With r2SCAN+rVV10, we obtain for C14H14S2 (P2_1/c) an atomic volume of 10 Å^3/atom.

With DFT-r2SCAN, we obtain for MgNiRhSn (F-43m) a N(EF) of 0.66 per eV per atom.

Calculations on Rb2CuP (Cmcm) with r2SCAN+rVV10 yield a ΔEf of -0.4 eV per atom.

With r2SCAN+rVV10, we obtain for Ba2Ca4Bi3F2 (I4/mmm) a net spin moment with SOC of 0.92 μB per formula unit.

With DFT-r2SCAN, we obtain for Rh5Al6 (Immm) a ΔEf of -1.1 eV per atom.

Calculations on RaInIO6 (P312) with DFT-r2SCAN yield a Bader partial charge averaged over Ra sites of 1.75 e, a Bader partial charge averaged over In sites of 1.99 e, a Bader partial charge averaged over I sites of 3.61 e and a Bader partial charge averaged over O sites of -1.23 e.

Calculations on monoclinic Li2V2(PO4)3 with r2SCAN+U yield a total magnetic moment per atom of 0.2 μB/atom.

Calculations on CaRu2Ge2 (Fddd) with DFT-r2SCAN yield a PDOS(EF) of calcium 3d orbitals per eV per atom of Ca of 0.049, a PDOS(EF) of ruthenium 4d orbitals per eV per atom of Ru of 0.37, a PDOS(EF) of germanium 4s orbitals per eV per atom of Ge of 0.006 and a PDOS(EF) of germanium 4p orbitals per eV per atom of Ge of 0.077.

Calculations on SrPt2Al4 (Pnma) with DFT-r2SCAN yield a N(EF) of 0.34 per eV per atom.

With DFT-r2SCAN, we obtain for Ba2ZnSn (P2_1/m) a ρλ figure of merit along the worst transport axis of 346 ×10⁻¹⁶ Ω m².

With r2SCAN+rVV10, we obtain for Rb2TeBr4F2 (C2/m) an average Bader volume of Rb of 28.3 Å³, an average Bader volume of Te of 17.3 Å³, an average Bader volume of Br of 37.4 Å³ and an average Bader volume of F of 18.4 Å³.

Calculations on NaPb (I4_1/acd) with DFT-r2SCAN yield a modulus of rigidity of 11.0 GPa, an elastic modulus of 27.3 GPa, a lateral contraction ratio ν of 0.25, a mass per unit volume of 6.11 g/cm3, an incompressibility K of 17.8 GPa and an AU of 0.14.

Calculations on VCr3Ir4 (I4/mmm) with r2SCAN + SOC yield a MAE density of -7.73 MJ/m³ and a magnetic anisotropy energy (MAE) of -1.8 meV per magnetic atom.

With r2SCAN+U, we obtain for AlCrSnO6 (P42nm) an elastic tensor component C11 of 296 GPa, an elastic tensor component C12 of 190 GPa, an elastic tensor component C13 of 149 GPa, an elastic tensor component C33 of 450 GPa, an elastic tensor component C44 of 124 GPa and an elastic tensor component C66 of 211 GPa.

With r2SCAN+rVV10, we obtain for TlSn2Br6 (C2/m) an ε2 at 3 eV excluding the intraband (Drude) term of 0.68 and an ε2 at 5 eV excluding the intraband (Drude) term of 3.9.

With DFT-r2SCAN, we obtain for CaCe2RhPt2Pb3 (Amm2) an average Bader volume of Ca of 13.8 Å³, an average Bader volume of Ce of 20.6 Å³, an average Bader volume of Rh of 21.3 Å³, an average Bader volume of Pt of 28.3 Å³ and an average Bader volume of Pb of 26.3 Å³.

With r2SCAN+rVV10, we obtain for C18H4F4N4S4 (P-1) a density of states effective mass for electrons of 6.0 mₑ, a 300 K effective density of conduction-band states NC of 3.7e+20 per cm³, an energy offset of the second conduction band from the first of 0.08 eV, a hole effective mass mh* of 2.0 mₑ, a density of states effective mass of holes of 2.4 mₑ and a valence band effective density of states Nv at 300 K of 9.2e+19 per cm³.

With DFT-r2SCAN, we obtain for PtZnBi (F-43m) an ε2 at 3 eV excluding the intraband (Drude) term of 19 and an ε2 at 5 eV excluding the intraband (Drude) term of 6.1.

With DFT-r2SCAN, we obtain for Ba6Au3Ge (P2_1/m) a total magnetic moment per atom of 0.0 μB/atom.

With DFT-r2SCAN, we obtain for CoPt5 (C2/m) a ΔEf of -0.1 eV per atom.

With DFT-r2SCAN, we obtain for Y7Pd2Te2 (Imm2) a net spin moment with SOC of 0.99 μB per formula unit.

Calculations on Pb2SBr2 (Cmcm) with r2SCAN+rVV10 yield an E_hull of 29 meV per atom, a cohesive energy per atom of 3.32 eV per atom, a mass per unit volume of 6.51 g/cm3 and a formation enthalpy with spin-orbit coupling of -0.773 eV per atom.

With DFT-r2SCAN, we obtain for MgMnAu2 (P4/mmm) a magnitude of ms(Mn) with SOC of 4.22 Bohr magnetons and a net spin moment with SOC of 4.37 μB per formula unit.

Calculations on C4H14B5NO11 (P-1) with r2SCAN + SOC yield an energy separation of the spin-split valence bands of 0.00 meV, a VB spin-splitting coefficient α of 0.00 eV Å, a spin splitting ΔCB of 0.00 meV and a linear spin-splitting coefficient of the conduction band of 0.00 eV Å.